Crystal  Space group  Case  Method  N(E) within ~0.2 eV of E_F [states/eV per atom]
TaNbRu5Co  Immm  -1.5% uniaxial strain along [100]  GGA-PBEsol  1.144